{"formula": "chalcopyrite SnCdAs2", "case": "under biaxial strain of -0.75% in the (110) plane", "xc": "PBEsol", "volume [Å³ per atom]": 27.8}
{"formula": "Ti2Rh", "sg": "I4/mmm", "case": "-1.5% uniaxial strain along [001]", "xc": "r2SCAN", "volume [Å³ per atom]": 15.1}
{"formula": "MnRh2WO8", "sg": "Cmmm", "xc": "r2SCAN", "volume [Å³ per atom]": 10.5}
{"formula": "Ta6PdPt", "sg": "Pm-3", "case": "-0.8% uniaxial strain along [111]", "xc": "r2SCAN", "volume [Å³ per atom]": 17.2}